PBEsol on r2SCAN geometries predicts that Pt on Rh's site at the coherent twin boundary on (111) in Rh (space group Fm-3m) (remark: not checked against measurements) has a segregation energy (on the site nearest the fault plane, negative if bound) of 0.023 eV and a segregation energy (on the lowest site near the fault, negative if bound) of 0.013 eV.

r2SCAN predicts that Pd substituting for W at the unstable stacking fault for 1/2[11-1] slip on (112) in W (tungsten) (space group Im-3m) (remark: not checked against measurements) has a segregation energy (on the site nearest the fault plane, negative if bound) of -1.317 eV.

r2SCAN predicts that zinc on an aluminum site at an antiphase domain boundary lying on (110) in AlAs (aluminum arsenide) (space group F-43m) (with an in-plane translation away from the ideal structure, q = -1) (remark: not checked against measurements; the reference site may not be converged) has a segregation energy (on the site nearest the fault plane, negative if bound) of 0.060 eV and a segregation energy (on the lowest site near the fault, negative if bound) of -0.059 eV.

PBEsol on r2SCAN geometries predicts that Be_Ga at the (11-20) prismatic stacking fault in GaN (gallium(III) nitride) (space group P63mc) (1/2[1-101] translation, in the -1 charge state) (remark: not checked against measurements) has a segregation energy (on the site nearest the fault plane, negative if bound) of -0.063 eV.

r2SCAN (VASP) gives substitutional Cu on the Ru site at the (111) intrinsic stacking fault in Ru (ruthenium metal) (space group Fm-3m) (remark: not checked against measurements) a segregation energy (on the site nearest the fault plane, negative if bound) of 0.308 eV and a segregation energy (on the lowest site near the fault, negative if bound) of -0.065 eV.

r2SCAN (VASP) gives interstitial platinum at an extrinsic stacking fault (ESF) on the (111) plane of Si (silicon) (space group Fd-3m) (net charge 0 e) (remark: not checked against measurements) a segregation energy (on the lowest site in or beside the fault, negative if bound) of -0.213 eV.

r2SCAN predicts that P substituting for Cu at the unstable stacking fault for 1/6[11-2] slip on (111) in Cu (copper) (space group Fm-3m) (remark: not checked against measurements) has a segregation energy (on the site nearest the fault plane, negative if bound) of -0.140 eV and a change in the fault energy per 1% of sites (estimated for a dilute random solution) of -9.7 mJ/m².

HSE06 on r2SCAN geometries predicts that silicon on an indium site at an antiphase domain boundary lying on (110) in InAs (indium(III) arsenide) (space group F-43m) (with an in-plane translation away from the ideal structure, q = +1) (remark: not checked against measurements; the reference site may not be converged) has a segregation energy (on the site nearest the fault plane, negative if bound) of -0.217 eV.

HSE06 on r2SCAN geometries (VASP) predicts that substitutional N on the Ge site at the (111) intrinsic stacking fault in Ge (germanium) (space group Fd-3m) (q = 0, including its carrier, as in heavily doped material) (remark: not checked against measurements; the cell has little or no gap) has a segregation energy (on the site nearest the fault plane, negative if bound) of -0.061 eV.

PBEsol on rescaled r2SCAN geometries (VASP) gives an interstitial Na atom at the (4,4) 4SSF on (0001) in SiC (silicon carbide) (space group P63mc) (4H polytype, Zhdanov symbol read towards the Si-terminated face, charge state q = +1) (remark: not checked against measurements; uncertain by about 0.01 eV from the potential step across the fault) a segregation energy (on the lowest site in or beside the fault, negative if bound, from the side of the polar fault on which the guest's energy is lower) of 0.125 eV.

PBEsol on r2SCAN geometries predicts that zirconium on a ruthenium site at an antiphase domain boundary lying on (110) in RuAl (ruthenium aluminide) (space group Pm-3m) (shift vector 1/2[1-11], laterally offset from the ideal fault structure) (remark: not checked against measurements) has a segregation energy (on the site nearest the fault plane, negative if bound) of 0.023 eV and a segregation energy (on the lowest site near the fault, negative if bound) of -0.036 eV.

RPBE on r2SCAN geometries predicts that Be_Mo at the (112) CTB in Mo (molybdenum) (space group Im-3m) (remark: not checked against measurements; the reference site may not be converged) has a segregation energy (on the site nearest the fault plane, negative if bound) of 0.144 eV and a segregation energy (on the lowest site near the fault, negative if bound) of -0.158 eV.

rev-vdW-DF2 predicts that Co/Si-terminated CoSi(100) with one Si atom in the outermost plane replaced by Mg (remark: this method missed its lab check on pure metals) has a segregation energy (from the like site 4.4 Å deep, negative if this site is favored) of -0.62 eV.

PBEsol on r2SCAN geometries predicts that Mg_Zn at the (10-10) IDB* inversion domain boundary in ZnO (zinc(II) oxide) (space group P63mc) (net charge 0 e) (remark: not checked against measurements) has a segregation energy (on the site nearest the fault plane, negative if bound) of -0.006 eV and a segregation energy (on the lowest site near the fault, negative if bound) of -0.012 eV.

PBEsol on r2SCAN geometries predicts that Sn_Al at the (11-20) prismatic stacking fault in AlN (aluminum nitride) (space group P63mc) (1/2[1-101] translation, in the +1 charge state) (remark: not checked against measurements) has a segregation energy (on the site nearest the fault plane, negative if bound) of -0.089 eV.

PBEsol on r2SCAN geometries predicts that N interstitial at the (111) intrinsic stacking fault in Pt (platinum) (space group Fm-3m) (remark: not checked against measurements) has a segregation energy (on the lowest site in the fault, negative if bound) of -0.192 eV.